DFT results

Crystal; System; Functional; Minimum Mn-Mn interatomic distance in the cluster [Å]; Shortest bond length to surface Al [Å]; net spin magnetisation of the cluster by Hirshfeld partitioning [μ_B]; E_adh, frozen free-cluster reference (positive = bound) [eV]
cluster of 6 Mn atoms on Al(111); lowest heaped or upright form; r2SCAN+rVV10; 2.57; 2.57; 8.5; 9.25